DFT results

TiSnS4 (space group C2/m)
functional: r²SCAN+rVV10
density of states within about 0.2 eV of the Fermi energy: 0.111 states/eV per atom

TiFeS2 (space group P-3m1), (10-10) surface, 8.7 Å film
functional: PBE
density of states within about 0.2 eV of the Fermi energy: 0.833 states/eV per atom
electron spin polarization in an energy window around EF: -61.27 %
largest local spin magnetic moment μ_spin: 2.563 μ_B

Li2AgSn2 (space group I41/amd), (001) surface, 19.8 Å film
functional: LDA
density of states within about 0.2 eV of the Fermi energy: 0.386 states/eV per atom

(1 0 0)-oriented CaPd2Ge2 surface (space group I4/mmm), 6.4 Å film
functional: r2SCAN
density of states within about 0.2 eV of the Fermi energy: 0.522 states/eV per atom

rock-salt HfN (space group Fm-3m), (001) surface, 11.3 Å film
functional: PBE
density of states within about 0.2 eV of the Fermi energy: 0.320 states/eV per atom

HfWO4, (010) film, about 10 Å thick ({110} on the underlying tetragonal axes)
functional: PBEsol
density of states within about 0.2 eV of the Fermi energy: 0.661 states/eV per atom

Zr3CN2 (space group P-3m1), (10-10) surface, 5.6 Å film
functional: PBE
density of states within about 0.2 eV of the Fermi energy: 0.503 states/eV per atom

rock-salt LaSb (space group Fm-3m), (110) surface, 11.4 Å film
functional: r2SCAN
density of states within about 0.2 eV of the Fermi energy: 0.305 states/eV per atom

Zr3Al, film with its surfaces parallel to the (111) planes, about 8 Å thick, with Cd for the outermost Al
functional: PBE+rVV10L
density of states within about 0.2 eV of the Fermi energy: 1.458 states/eV per atom

(10-10)-oriented NiCdSn2 surface (space group P-3m1), 3.7 Å film
functional: vdW-DF2
density of states within about 0.2 eV of the Fermi energy: 1.135 states/eV per atom

La2GaAl2As (space group Imm2)
functional: PBE
density of states within about 0.2 eV of the Fermi energy: 0.208 states/eV per atom

(11-20)-oriented δ-tungsten mononitride surface (space group P-6m2), 8.6 Å film
functional: r2SCAN
density of states within about 0.2 eV of the Fermi energy: 0.454 states/eV per atom

TiAl3, (100) film, about 10 Å thick
functional: RPBE
density of states within about 0.2 eV of the Fermi energy: 0.721 states/eV per atom

(1 0 0)-oriented PdAg2 surface (space group C2/m), 4.2 Å film
functional: PBEsol
density of states within about 0.2 eV of the Fermi energy: 0.496 states/eV per atom

(1 0 0)-oriented LaMnAs surface (space group P4/nmm), 8.0 Å film
functional: PBE
density of states within about 0.2 eV of the Fermi energy: 0.852 states/eV per atom
electron spin polarization in an energy window around EF: -24.39 %
largest local spin magnetic moment μ_spin: 2.129 μ_B

Ge2SiC (space group Pmn21)
functional: r²SCAN+SOC
density of states within about 0.2 eV of the Fermi energy: 0.215 states/eV per atom

LiCdPtSn (space group F-43m), (110) surface, 4.6 Å film
functional: WC
remark: doubtful
density of states within about 0.2 eV of the Fermi energy: 0.401 states/eV per atom

(0 1 0)-oriented Au3In2Bi surface (space group C2/m), 8.1 Å film
functional: PBE
density of states within about 0.2 eV of the Fermi energy: 0.384 states/eV per atom

(11-20)-oriented WMoN surface (space group R3m), 7.2 Å film
functional: r2SCAN
density of states within about 0.2 eV of the Fermi energy: 0.733 states/eV per atom

ordered Sn1.5Ge0.5C (space group P3m1)
functional: LDA
density of states within about 0.2 eV of the Fermi energy: 0.246 states/eV per atom

(1 0 0)-oriented ordered TiGe0.5Si1.5 surface (space group C2), 6.3 Å film
functional: PBEsol
density of states within about 0.2 eV of the Fermi energy: 0.653 states/eV per atom

Cu2AlN2I (space group I-4m2)
functional: PBE+D3(BJ)
density of states within about 0.2 eV of the Fermi energy: 0.256 states/eV per atom

(0001)-oriented Mn3Sn surface (space group P63/mmc), 6.4 Å film
functional: PBEsol
density of states within about 0.2 eV of the Fermi energy: 1.351 states/eV per atom
electron spin polarization in an energy window around EF: -2.43 %
largest local spin magnetic moment μ_spin: 2.359 μ_B

TaS2 (space group R-3m)
functional: PBE+D3(BJ)
density of states within about 0.2 eV of the Fermi energy: 0.476 states/eV per atom